Simulation summary

PET-OMat-S (machine-learned potential) run on KYCr2O6 (space group P4/mmm) (remark: without LO-TO splitting) finished: highest zone-center phonon = 623 cm-1
PET-OMAD-S (machine-learned potential) run on TaNb4CN4 (space group P-6m2, hexagonal) (remark: without LO-TO splitting) finished: highest zone-center phonon = 664 cm-1